First-principles data

WCrCa2O8 [I-4m2, no. 119]; DFT-PBE; static dielectric constant κ: 9.3
spinel Ge3N4, neutral missing germanium atom (v_{Ge}) (4-fold site), 28-atom cell; DFT-r2SCAN; computed largest energy gap near the Fermi level: 1.598 eV; computed gap between the highest occupied and lowest unoccupied levels: 0.511 eV
SnSi7 [Amm2, no. 38]; DFT-r2SCAN; computed largest energy gap near the Fermi level: 0.370 eV; computed gap between the highest occupied and lowest unoccupied levels: 0.370 eV
Pd2CaP2 [I4/mmm, no. 139]; PET-OMat-S (machine-learned potential); cell volume per atom: 17.0 Å3/atom
MoSSe [P-6m2, no. 187], aluminum-on-molybdenum substitution (Al_{Mo}) (next to 6 S), 1 in 8; PBE+D3(BJ); lattice constant a: 3.251 Å; c: 12.19 Å; avg. dopant–NN distance (6 neighbors): 2.417 Å; relative change in volume per atom: 0.841 %
PtHfS4 [P2/m, no. 10], 2D sheet, 1 layer; r²SCAN+D3(BJ); lattice constant a: 3.581 Å; lattice constant b: 5.940 Å
TaLaBa2O6 (010) [C2/m, no. 12], 12.1 Å film; DFT-PBEsol; mean distance to the closest neighbouring atom: 2.146 Å; slab thickness d between the centres of the outermost atoms: 11.27 Å; shortest interatomic distance: 1.851 Å
Ga4PAs3 [Cm]; DFT-PBEsol; enthalpy of formation: -0.32 eV/atom
InTlLi5 (11-20) [R3m, no. 160], 9.1 Å film; PET-OMat-S (machine-learned potential); γ_surf: 0.60 J/m²
Sc2Ge2S5 [P-3m1, no. 164]; rev-vdW-DF2; conduction-band effective mass: 0.38 m_e
sillimanite (Al2SiO5) [Pnma, no. 62], germanium-on-silicon substitution (Ge_{Si}), 1 in 4; DFT-PBE; energy of substitution: 3.64 eV
Mo2NbTaSe8 [Pmm2, no. 25]; rev-vdW-DF2; cell volume per atom: 21.3 Å3/atom
ScAlN2 [R-3m], (10-10) surface, 5.3 Å film; DFT-HSE06; E_vac − E_CBM: 3.40 eV
TaMo2B6 [P6/mmm], neutral Ta vacancy, 36-atom cell, from the pure elements; DFT-PBEsol (remark: doubtful); formation energy E_f: 1.34 eV
Ni2Pd3PtSi3 (010) [Amm2, no. 38], 21.1 Å film; MACE-MPA-0 (machine-learned potential); γ_surf: 1.70 J/m²
ZnCdSe2 [R3m], (11-20) surface, 8.3 Å film; DFT-PBEsol; ionization potential (IP): 5.72 eV
TaZrTe4 [P2/m]; DFT (LDA); computed band gap: 0.00 eV
CaLi2SiO4 [I-42m, no. 121]; rSCAN; computed largest energy gap near the Fermi level: 6.194 eV; computed gap between the highest occupied and lowest unoccupied levels: 6.194 eV
Hf3Ge2 (100) [P4/mbm, no. 127], 10.7 Å film; DFT (LDA); vacuum work function: 4.11 eV
TiS [P-6m2, no. 187], hafnium-on-titanium substitution (Hf_{Ti}), 1 in 18; vdW-DF-cx; density of states within about 0.4 eV of the Fermi energy: 0.330 states/eV per atom
GaInSSe [R3m, no. 160]; PBE+D3(BJ); direction-averaged hole mass mh (harmonic mean): 0.215 m_e
CuSnPF [P4/mmm, no. 123]; DFT-PBEsol; density of states within about 0.4 eV of the Fermi energy: 0.173 states/eV per atom
InAlSc4N6 [C2/m, no. 12]; DFT-PBEsol; mean bond length at the In site for 6-fold coordination: 2.305 Å; mean bond length at the Al site for 6-fold coordination: 2.138 Å
Cs4TeSe5 [Cm]; revPBE; conduction-band effective mass: 0.55 m_e